Simulation summary

- a-Ba0.5Zr0.5O1.29N0.14–4H-SiC interface: r²SCAN (remark: a learned potential made the glass) insulator density 5.002 g/cm³, insulator's optical permittivity 3.791
- a-HfO2–GaSb interface: r²SCAN (remark: a learned potential made the glass; this method failed its lab check) insulator density 8.912 g/cm³, insulator's optical permittivity 4.128